Q: What does r2SCAN+U give for the iron molybdenum oxide Fe2Mo3O12 (space group P21/c)?
A: The bulk modulus K is 19 GPa.